First-principles data

Task: estimate the a fit to the RPA's screening (on r2SCAN's bands) result for orthorhombic LuSeBr in Pmmn.
Answer: range-separation parameter μ 1.23 Å⁻¹

Task: estimate the r2SCAN meta-GGA result for hexagonal Ca2NI in P6_3/mmc.
Answer: volume 22.8 Å³ per atom

Task: estimate the r2SCAN+U result for rhombohedral Co4MgLi3O8 in R-3m.
Answer: crystallographic density Dx 5.02 g/cm^3 and energy above the lowest-energy combination of other phases 21 meV per atom

Task: estimate the r2SCAN meta-GGA result for HfZr2 in P6/mmm.
Answer: magnetic moment 0.00 μB per atom